Calculations on Li3BrICl in No. 9 ((100) biaxial strain, ε = -1.5%) with r²SCANh yield a computed smallest direct gap of 5.652 eV.
With HSE, we obtain for InHCl in No. 71 a computed smallest direct gap of 3.139 eV.
Calculations on HfSn2O6 in P-31m (+2.4% uniaxial strain along [0001]) with DFT-LDA yield a computed smallest direct gap of 2.975 eV.
With mTASK, we obtain for SnAgBaNaS4 in No. 82 a computed smallest direct gap of 2.827 eV.